Compound, Space group, Theory, Remark, Result
BAl5N4P2, "P3m1, #156", PET-MAD-S 1.6 (machine-learned potential), without LO-TO splitting, highest zone-center phonon frequency 834 cm⁻¹
AuAlS2, "Pccm, #49", vdW-DF3-opt1, -, mean electron effective mass 0.34 electron masses